Task: estimate the PET-OMat-S (machine-learned potential) result for BaPtNiAl5 in Imm2.
Answer: atomic volume 19.5 Å^3/atom